Calculated properties

Q: What does PBEsol give for an isolated Pb adatom on Hf(0001)?
A: The minimum adatom–Hf distance in the ground-state adsorption geometry is 3.04 angstrom, the height h at the preferred adsorption site, above the top atom of the clean surface is 2.43 angstrom, the magnitude of the adatom's Hirshfeld magnetic moment (spin only) at the lowest-energy site is 0.00 Bohr magnetons and the E_hcp − E_fcc is -0.130 eV.

Q: What does LDA on r2SCAN+rVV10 geometries give for a shorted capacitor of tetragonal (P4mm) PbZr0.5Ti0.5O3 (001) between Au(001) electrodes (17 cation planes thick, ending in (Zr,Ti)O2, ordered alloy, fcc Au strained to fit the film, abrupt single-domain model) (remark: the same calculation in HSE06 missed its lab check; sensitive to the k-mesh)?
A: The EC − EF at the interface that the polarisation points away from is 1.70 eV, the Schottky barrier for electrons ΦBn (P toward the contact) is 0.57 eV, the p-type Schottky barrier with polarisation pointing away from the interface is 0.66 eV and the hole barrier height for polarization directed toward the interface is 1.79 eV.

Q: What does PBEsol on HSE06 geometries give for Li on Zn's site next to Zn on Ga's site in InGaZnO4 in P2/m (Ga and Zn ordered in rows, charge -1, spin 1/2, about C1 symmetry, nucleus: Zn with 5 O at 1.98 to 2.24 Å, part of the defect, 2.01 Å from the atom with the most spin) (remark: the isotropic part lacks core polarization)?
A: The a_iso(⁶⁷Zn) is -15.1 MHz and the ⁶⁷Zn dipolar hyperfine coupling T (A∥ = a_iso + 2T) is -1.17 MHz.

Q: What does harmonic transition-state theory on optB88-vdW//rev-vdW-DF2 give for AlH2I* → AlHI* + H* on the Al-terminated NiAl(100) surface (remark: the same calculation in rev-vdW-DF2 missed its lab check on barriers)?
A: The 200 °C forward rate constant, log10(k/s⁻¹) is 10.0, the 300 °C forward rate constant, log10(k/s⁻¹) is 10.7, the 400 °C forward rate constant, log10(k/s⁻¹) is 11.1, the log10 of the reverse rate constant in s⁻¹ at 300 °C, per site at unit coverages is 8.9 and the log10 of the probability of reaction per surface impingement from the gas at 300 °C is 0.0.

Task: estimate the HSE06 on r2SCAN geometries result for Pb-substituted 4H-SiC (P63mc, 2.78% of C atoms replaced, dopant density 1.3×10²¹ cm⁻³) (periodic array of neutral dopants, site beside 4 Si (hexagonal), at the undoped r2SCAN lattice, site symmetry 3m, no spin-orbit coupling) (remark: not checked against measurements; another form is close in energy, and other methods may prefer it).
Answer: zone-folding-corrected conduction-band group velocity relative to the undoped band's, at the Fermi level that one electron per dopant would give 0.98, spectral weight retained by the unfolded CB at the energy that one electron per dopant would fill it to 76 %, relative Pb weight in conduction-band states at the one-electron-per-dopant filling level 4.9 % and CB weight on replaced host atom (undoped, at EF for n = N_dopant) 0.7 %

Task: estimate the binary-encounter-Bethe (BEB) theory on G0W0 levels//ωB97X-D3(BJ) result for gaseous Ni(C2H4)(CO) (name: carbonyl(ethylene)nickel) (remark: not checked against measurements).
Answer: 8 eV total electron ionisation (EI) cross-section 0.0893 Å², 10 eV total electron ionisation (EI) cross-section 0.688 Å², 12 eV total electron ionisation (EI) cross-section 1.34 Å², 15 eV total electron ionisation (EI) cross-section 2.46 Å², 20 eV total electron ionisation (EI) cross-section 4.93 Å² and 30 eV total electron ionisation (EI) cross-section 8.78 Å²

Task: estimate the r2SCAN on r2SCAN+rVV10 geometries result for a free-standing (100) film of 7 cation layers cut from rock salt (Fm-3m) MgO (3×3 cell, bare, doped with 1 Sr for Mg per 79 Å² cell, dopants in the middle layers) (remark: not checked against measurements).
Answer: solution energy (taking up rock-salt SrO and giving off rock-salt MgO) 2.978 eV per Sr and magnitude of the doping-induced change in the vacuum-level step 0.00 eV

Task: estimate the r2SCAN+rVV10 result for an Al atom (in C4H10Al; bonded to 2 C, and to 2 N of the surface) of reacted AlEt3 (split into C4H10Al (on Al and N) and C2H5 (on Al)) on bare AlN(10-10) (coverage 1.08 per nm²) (remark: other products may be lower).
Answer: shortest Al-C bond distance 1.98 angstrom, longest Al-C bond distance 2.17 angstrom, min. Al-N bond length (to surface) 1.92 angstrom, Al-N bond length to surface (max) 1.99 angstrom and height relative to the topmost heavy atom of the surface before adsorption 1.4 angstrom